Calculated properties

formula	theory	remark	result
Fe<sub>3</sub>Ti on amorphous Al<sub>2</sub>O<sub>3</sub>	r2SCAN meta-GGA	a learned potential made the glass; this method failed a lab check: effective work function on HfO₂	effective workfunction Φ<sub>eff</sub> 4.112 eV
largely disordered BeHf on amorphous Al<sub>2</sub>O<sub>3</sub>	r2SCAN meta-GGA	a learned potential made the glass; this method failed its lab check	effective workfunction Φ<sub>eff</sub> 3.766 eV
Ti on amorphous Al2O3	r2SCAN meta-GGA	a learned potential made the glass; this method failed a lab check: effective work function on HfO₂	effective workfunction Φ<sub>eff</sub> 3.745 eV
largely disordered LuRu on amorphous ZrO<sub>2</sub>, interfacial oxygen 2 nm⁻²	r2SCAN meta-GGA	a learned potential made the glass; this method failed its lab check	effective workfunction Φ<sub>eff</sub> 3.706 eV
crystalline Pd<sub>3</sub>V on amorphous ZrO<sub>2</sub>	r2SCAN meta-GGA	a learned potential made the glass; this method failed its lab check	effective workfunction Φ<sub>eff</sub> 4.539 eV
Ru<sub>3</sub>Sr on amorphous SiO<sub>2</sub>	r2SCAN meta-GGA	a learned potential made the glass	effective workfunction Φ<sub>eff</sub> 3.127 eV; work function of the separated electrode 2.383 eV; W<sub>sep</sub> (unrelaxed) 1.957 J/m²
crystalline Pt<sub>3</sub>Nb on amorphous ZrO<sub>2</sub>, interfacial oxygen 2 nm⁻²	r2SCAN meta-GGA	a learned potential made the glass; this method failed its lab check	effective workfunction Φ<sub>eff</sub> 4.796 eV
crystalline Ti3TaC4 on amorphous HfSiO4 with 2 O/nm² between them	r2SCAN meta-GGA	a learned potential made the glass; this method failed its lab check	effective workfunction Φ<sub>eff</sub> 3.918 eV